Computed values

Crystal, Symmetry, System, Theory, Remark, Kinetic barrier to dissociation of surface-bound H2O with the r2SCAN meta-GGA [eV], Transition-state (TS) energy for H2O splitting at the r2SCAN level [eV]
Mo2FeB2, P4/mbm, (201) face, DFT-r2SCAN, "on (201), nearest to Mo", 0.77, -0.073
LaRu3B2, P6/mmm, (11-21) face, DFT-r2SCAN, "on (11−21), next to La and Ru", 0.26, -0.556